We ran r2SCAN+rVV10 on the (001) facet of yttrium nickelate (Pnma) (10.3 Å slab) (remark: doubtful: it includes the strain energy of another functional's geometry) and found that its specific surface energy is 1.81 J/m2. We ran r2SCAN+rVV10 on the (111) surface of Sc6Ga2N (Fm-3m) (15.0 Å film) and found that its N(E) within ~0.2 eV of EF is 0.950 states/eV per atom. When Sr2Ir4AlGe3 (P-4m2) is calculated with r2SCAN, the N(E) within ~0.4 eV of EF is 0.406 states/eV per atom. We ran PBEsol on sulfur incorporated on the oxygen sublattice in CuAuO2 (P6_3/mmc) (substitution level 1/16) (remark: doubtful) and found that its ΔE_sub is 1.28 eV.